Computed values

SrLa2Al2Ge4 in No. 2, P-1 order by DFT-HSE06 (remark: doubtful: it includes the strain energy of another functional's geometry) -> energy relative to the Cm order -6.082 meV/atom
NaZnCdInS4 in No. 1, P1 order with 80% unlike pairs by TM (remark: doubtful: it includes the strain energy of another functional's geometry) -> energy relative to the Cm order 5.735 meV/atom
CaZn3O4 in No. 1, P1 order with 42% unlike pairs by r2SCAN+rVV10 (remark: doubtful: it includes the strain energy of another functional's geometry) -> energy relative to the Cm order 0.024 meV/atom
FeCo2Ni2Pt in No. 38, Amm2 order with 57% unlike pairs by OFR2 (remark: doubtful: it includes the strain energy of another functional's geometry) -> energy relative to the Cm order -4.020 meV/atom